formula; case; method; remark; core-level Ga 2p binding-energy shift (relative to its element's mean in the defect-free film) [eV]
amorphous InGaZnO4 (cooled at 270 K/ps); "Ga atom (neighbours O at 1.91, 1.93, 2.05, 2.10 and 2.12 Å; H at 1.76 Å; nearest metal Ga at 2.99 Å; 1.76 Å from the defect) at an O vacancy holding one H (charge -1; as H on metal; the missing O was bonded to 2 In and 1 Ga; nearest metals Zn at 1.5 Å, In at 1.9 Å, Zn at 2.1 Å, Zn at 2.6 Å and Ga at 3.0 Å)"; LAK ΔSCF on r²SCAN geometries; "not checked against measurements; a learned potential made the glass; metals trap two of the electrons, and in HSE06 such forms are almost never as stable as charge +1; includes a lasting rearrangement of the glass; without the cell's charged background, about 0.2 eV higher per unit of positive charge"; 0.03
amorphous In-Ga-Zn oxide (In:Ga:Zn = 1:3:2); "Ga atom (neighbours O at 1.87, 1.91 and 1.92 Å; H at 1.62 Å; nearest metal Zn at 2.88 Å; 1.62 Å from the defect) at an O vacancy holding one H (charge +1; as H on metal; the missing O was bonded to 1 Ga and 3 Zn; nearest metals Ga at 1.7 Å, Zn at 2.1 Å, Zn at 2.1 Å, Zn at 2.3 Å and Ga at 3.0 Å)"; HSE06 ΔSCF on r²SCAN geometries; "not checked against measurements; a learned potential made the glass; without the cell's charged background, about 0.2 eV higher per unit of positive charge"; 0.50